Q: What does HSE give for CsTbZnTeSe2 [Cmcm] (remark: 4f levels left out)?
A: The calculated energy band gap is 2.7 eV.